HSE06 run on CsHg2TlTe2Se2 [C2] finished: optical absorption threshold at 10 per micron = 2.371 eV, R at 589 nm = 26.62 %, refractive index at a wavelength of 589 nm = 3.131, extinction coefficient k at 589 nm = 0.046, refractive index at a wavelength of 193 nm = 1.742, extinction coefficient k at 193 nm = 1.497
r2SCAN+SOC run on Ti₂SbTe₂ [R3̄m] (remark: doubtful: it includes the strain energy of another functional's geometry) finished: E_f = -0.66 eV/atom
r2SCAN run on Ca3PClIBr [Pmmm] finished: B0 = 39 GPa
rVV10 run on TiPt₄Se₅Te₅ [P3m1], P on the Te site (P_Te) (site 2 of 5), 20% P finished: lattice parameter along the a axis = 3.892 Å, c-axis length = 26.96 Å, ⟨dNN⟩ (dopant site, 3-fold coordination) = 2.472 Å, change in average atomic volume = -4.392 %
PBEsol run on Zr6TiVN2 [Cm] finished: volume = 17.4 Å^3/atom
r2SCAN+SOC run on Y₂RhAl₄Ge₂(100) [I4/mmm], 8.3 Å film finished: vacuum work function = 4.01 eV
MS0 run on Y₂SbO₂ [Fmmm] finished: average DOS within approximately ±0.4 eV of the Fermi level = 0.143 states/eV per atom
BEEF-vdW run on BaSc₄Al₅ [P4/mmm] finished: average DOS within approximately ±0.4 eV of the Fermi level = 0.627 states/eV per atom
r2SCAN run on Ag₃Cu [P4/nmm], Cd on the Ag site (Cd_Ag) (site 3 of 3), 1 in 24 finished: lattice parameter along the a axis = 2.893 Å, c-axis length = 15.21 Å, ⟨dNN⟩ (dopant site, 13-fold coordination) = 2.871 Å, change in average atomic volume = 0.469 %
vdW-DF run on V2W2CN3 [Fmm2], neutral W vacancy, 24-atom cell finished: average DOS within approximately ±0.4 eV of the Fermi level = 0.324 states/eV per atom, spin polarisation in the vicinity of the Fermi level = 8.97 %, net spin magnetization integrated over the cell = 1.162 μB, maximum atom-resolved spin moment = 0.465 μB
r2SCAN+D3(BJ) run on BaCaZn [P4/mmm], Sr on the Ba site (Sr_Ba), 12.5% Sr finished: average DOS within approximately ±0.4 eV of the Fermi level = 0.842 states/eV per atom
HSE06 run on InGa₆P₂As₅ [Cm], neutral Ga-on-P antisite (Ga_P) (next to 2 Ga and 2 In), 28-atom cell, from the pure elements (remark: doubtful: it includes the strain energy of another functional's geometry) finished: defect formation energy = 2.74 eV
HSE06 run on SrCrO4 [I41/a], (001) surface, 9.2 Å film finished: surface energy per unit area = 0.36 J/m²
AM05 run on CaAuSb [P63mc], (11-20) surface, 9.3 Å film finished: surface energy per unit area = 0.88 J/m²
LDA run on PdV₂S₂Se₄ [C2/m] finished: average DOS within approximately ±0.2 eV of the Fermi level = 0.282 states/eV per atom
TPSS run on Mn3Fe2Si3 [P63/mcm], Bi substituting for Si, 16.7% Bi finished: average DOS within approximately ±0.4 eV of the Fermi level = 0.692 states/eV per atom, spin polarisation in the vicinity of the Fermi level = -35.63 %, net spin magnetization integrated over the cell = 24 μB, maximum atom-resolved spin moment = 3.323 μB